DFT results

intermetallic Ir3Zn(11-20) (space group P-6m2, #187), 8.2 Å thick film
functional: r²SCAN
remark: doubtful: it includes the strain energy of another functional's geometry
γ_surf: 2.60 J/m²

Rh (space group R-3m, #166)
functional: PBEsol
N(E) within ~0.2 eV of E_F: 1.487 states/eV per atom
⟨v_F⟩: 4.102 10⁵ m/s